First-principles data

When rhombohedral MgNb₃Fe₈ in R3m is calculated with DFT-r2SCAN, the elastic constant C11 is 274 GPa, the elastic constant C12 is 89.5 GPa, the elastic constant C13 is 78.5 GPa, the elastic constant C33 is 289 GPa, the elastic constant C44 is 87.3 GPa and the elastic constant C14 is -16.3 GPa.
When orthorhombic Ba₃GaAlSi₂ in Imm2 is calculated with DFT-r2SCAN (remark: metallic, and in good metals electrons carry most of the heat), the bulk-to-shear modulus ratio is 1.57, the longitudinal wave velocity is 4.02 km s⁻¹, the vt is 2.36 km s⁻¹, the average acoustic velocity is 2.61 km s⁻¹, the θ_Debye is 247 K and the κ_min is 0.49 W/m·K.